Calculated properties

the gas-phase protolysis Ir(Me-amd)(CO)2 + CH3OH → Ir(CH3O)(CO)2 + HMe-amd, HMe-amd: N,N'-dimethylacetamidine, Me-amd: N,N'-dimethylacetamidinate | collision-limit rate theory on ωB97M-V//ωB97X-D3(BJ) (remark: this method missed its lab check on rates; no saddle was found, and the real rate may be far lower) | log10 of an upper limit on the reaction probability per collision at 100 °C in the high-pressure limit -16.8 | log10 of an upper limit on the reaction probability per collision at 200 °C in the high-pressure limit -12.9 | log10 of an upper limit on the reaction probability per collision at 300 °C in the high-pressure limit -10.3 | log10 of an upper limit on the reaction probability per collision at 400 °C in the high-pressure limit -8.5
wurtzite gallium mononitride, O–vacancy defect pair (O_N–V_Ga), net magnetization 2 μB (q = 0), 1 μB (q = -1) | HSE06 (remark: the spin is unsure; such energies were too low in their lab check) | vertical optical emission energy, conduction band to defect, charge 0 before capture 1.22 eV | vertical electron photoionization energy of the defect in charge state -1 2.28 eV | vertical PL energy, valence band hole captured by the defect at q = -1 0.93 eV | Franck-Condon photoionization energy for hole release from charge 0 2.00 eV
a-InZnO (In:Zn = 5:1), O atom (bonded to 3 In at 2.13 to 2.15 Å), melt-quench model no. 7, without defects | r2SCAN with semicore states (remark: such values missed their lab check; a learned potential made the glass; the sign means little, as η is near 1) | C_Q(¹⁷O) 2.64 MHz
amorphous SiO2 with 1.4 free OH per nm², etch step (*O)SiF3 + HF(g) + NH3(g) → *OH + NH3(g) + SiF4(g) (HF breaking the last Si-O back bond, with NH3 as the proton's relay; once the site has reacted with 2 HF), at the Si that starts bonded to F at 1.56, F at 1.57, F at 1.58 and O at 1.59 Å, whose 1.59 Å bond breaks, 1.45 nm² cell | r2SCAN+rVV10 (remark: one patch of a glass that a learned potential made; one site of one small amorphous model; the saddle covers only a later part of the step; the surface is metastable, as it has a lower form; charges from the smooth valence density) | Bader charge of the reacting O atom at the transition state -1.50 e | Bader charge of the reacting Si atom at the transition state 3.29 e | Bader charge of the reacting F atom at the transition state -0.83 e | Bader charge of the reacting N atom at the transition state -1.28 e
gaseous SeO2, name: selenium dioxide | binary-encounter-Bethe (BEB) theory on Hartree-Fock orbitals with an ωB97M-V threshold (remark: this method missed its lab check) | peak total electron-impact ionisation cross-section 5.82 Å²
ordered Hf0.5Zr0.5O2 (Pc), La–Sc defect pair (La_Zr–Sc_Hf), polar orthorhombic phase, Hf and Zr in alternate (001) planes, charge -1, spin 1/2, about C1 symmetry, nucleus: O with 1 O at 2.09 Å, 1 Hf at 2.16 Å, 2 Zr at 2.18 to 2.23 Å and 1 Sc at 2.40 Å, 2.09 Å from the atom with the most spin | HSE06 (remark: this charge is never the stable one) | atomic p spin population ρp (PAW sphere) 0.334 electrons
surface-fluorinated monoclinic ZrO2(-111) (F coverage: 18.0 atoms/nm²), ligand transfer F* + Ga(CH3)3 → CH3* + GaF(CH3)2, which hands CH3 to a top Zr atom (originally bonded to 5 F and 3 O), 1.33 nm² surface cell | transition-state theory on ωB97M-V//r2SCAN+rVV10 (remark: r2SCAN+rVV10 missed its lab check on barriers; a lower path may exist; the products lie above the transition state; the starting site has a lower form; the surface is metastable, as it has a lower form) | common logarithm of the reaction frequency per free site in s⁻¹ at 150 °C, gas supplied at 1 Torr -2.5 | common logarithm of the reaction frequency per free site in s⁻¹ at 250 °C, gas supplied at 1 Torr -2.2 | common logarithm of the reaction frequency per free site in s⁻¹ at 350 °C, gas supplied at 1 Torr -1.9 | lg(k/s⁻¹) at 150 °C, reactant already adsorbed 3.3 | lg(k/s⁻¹) at 250 °C, reactant already adsorbed 4.8 | lg(k/s⁻¹) at 350 °C, reactant already adsorbed 5.9
elementary reaction TiCl4* → TiCl3* + Cl* on the Si-terminated (111) surface of C54-phase TiSi2 at a preadsorbed H coverage of 17.6 nm⁻², surface cell area 1.36 nm² | r2SCAN+rVV10//rev-vdW-DF2 (remark: the same calculation in rev-vdW-DF2 missed its lab check on clean surfaces' barriers; the layer has a lower arrangement that the search missed; the barrier may be too high, as the path starts above the reactants' lowest state; the surface itself rearranges; the search may have missed a lower arrangement of the layer; may include a further rebuilding of the surface) | ETS − E(gas-phase reactant) 0.29 eV
cubic lithium aluminide (Fd-3m), N–vacancy defect pair (N_i–V_Li) | LAK + defect scattering theory (remark: not checked against measurements; only metastable, as the same atoms are lower as a pair) | specific residual resistivity (dilute limit) 322 μΩ cm per at.%
4H-carborundum (P63mc), Mg–Si defect pair (Mg_Si–Si_C), 4H polytype, charge -1, spin 1/2, on the quasi-cubic site of C and the quasi-cubic site of Si, about C3v symmetry, nucleus: C with 3 Si at 1.81 to 1.84 Å and 1 Mg at 2.03 Å, 3.17 Å from the atom with the most spin, mean of 3 alike | HSE06 | smallest-magnitude principal value of the ¹³C hyperfine tensor 18.5 MHz | middle principal component of the carbon-13 HFC tensor (ordered by magnitude) 18.5 MHz | principal ¹³C hyperfine coupling constant of largest magnitude 37.0 MHz | part of the ¹³C hyperfine constant a_iso due to core-electron spin polarization -6.34 MHz
decomposition of surface-bound SiBr2N(CH3)2 to surface-bound N(CH3)2 and SiBr2 on silicon-terminated Mo5Si3(110) | harmonic transition-state theory on rev-vdW-DF2 (remark: this method missed its lab check on barriers) | log10 of the forward rate constant in s⁻¹ at 200 °C 8.3 | log10 of the forward rate constant in s⁻¹ at 300 °C 9.3 | log10 of the forward rate constant in s⁻¹ at 400 °C 9.9 | log10(k_rev/s⁻¹) at 300 °C, per site at unit coverages 3.1
a-InZnO (In:Zn = 1:2), Zn atom (bonded to 4 O; 3.22 Å from the defect) at an O vacancy with one H 3.9 Å away (charge -1; as H on metal; the missing O was bonded to 1 In and 3 Zn; the metals nearest to the vacant site are In at 1.7 Å, Zn at 1.8 Å, In at 2.4 Å, In at 2.5 Å and Zn at 3.2 Å) | r2SCAN (remark: not checked against measurements; a learned potential made the glass; it may ionize in a larger cell; metals trap two of the electrons, and in HSE06 such forms are almost never as stable as charge +1; includes a lasting rearrangement of the glass; without the cell's charged background, about 0.2 eV higher per unit of positive charge; with the core hole its sign may differ) | initial-state Zn 1s binding energy relative to the average for zinc in the defect-free film -0.34 eV | change in the atom's initial-state Zn 1s binding energy on introducing the defect -0.10 eV
C (Fd-3m), As on C's site next to a vacancy of C, net spin 1 μB at charge 0 and 0 μB at charge -1 | HSE06 + one-dimensional multiphonon theory (remark: from an extrapolated curve; other routes probably dominate; such values missed their lab check badly, and real capture can be far faster) | direct multiphonon hole capture cross-section at 300 K, charge state -1 1.4e-22 cm² | direct multiphonon hole capture cross-section at 150 K, charge state -1 2.4e-22 cm² | direct multiphonon hole capture cross-section at 450 K, charge state -1 1.5e-22 cm² | hole capture coefficient Cp at 300 K by direct multiphonon capture, initial charge state -1 2.1e-15 cm³/s | thermal activation energy of σp near 300 K, hole capture by the defect in charge state -1 -0.01 eV
amorphous mixed oxide of indium, gallium and zinc in the atomic proportions 3:1:1, O atom (bonded to 3 In and 1 Ga; 3.13 Å from the defect) at interstitial H (charge +1; as a hydroxyl; nearest metals Zn at 2.4 Å, In at 2.6 Å, In at 2.7 Å, In at 2.8 Å and In at 3.4 Å) | LAK on r2SCAN geometries (remark: such values missed their lab check; a learned potential made the glass) | C_Q(¹⁷O) 3.12 MHz
amorphous HfF4 model, ligand transfer F* + B(CH3)3 → CH3* + BF(CH3)2, which hands CH3 to a top Hf atom (originally bonded to 6 F), 1.39 nm² surface cell | transition-state theory on ωB97M-V//r2SCAN+rVV10 (remark: r2SCAN+rVV10 missed its lab check on barriers; a lower path may exist; one site of one small amorphous model; the products lie above the transition state) | common logarithm of the reaction frequency per free site in s⁻¹ at 150 °C, gas supplied at 1 Torr -3.6 | common logarithm of the reaction frequency per free site in s⁻¹ at 250 °C, gas supplied at 1 Torr -3.1 | common logarithm of the reaction frequency per free site in s⁻¹ at 350 °C, gas supplied at 1 Torr -2.7 | lg(k/s⁻¹) at 150 °C, reactant already adsorbed 4.0 | lg(k/s⁻¹) at 250 °C, reactant already adsorbed 5.3 | lg(k/s⁻¹) at 350 °C, reactant already adsorbed 6.2
alpha-Al2O3 (R-3c), C on O's site next to Zn on Al's site, charge +1, atom: C with 2 O at 1.56 to 1.57 Å, 1 Zn at 2.01 Å and 2 Al at 2.02 to 2.16 Å, part of the defect | r2SCAN | ground-state q_Bader(C) -0.40 e